Calculated properties

m-ZrO2, chromium dopant on a zirconium site (Cr_Zr), charge -1, spin 3/2, about C1 symmetry, nucleus: Zr with 7 O at 2.05 to 2.27 Å, 3.12 Å from the atom with the most spin; r²SCAN on HSE06 geometries; spin-up minus spin-down electron count in the atom's Voronoi cell: 0.003 electrons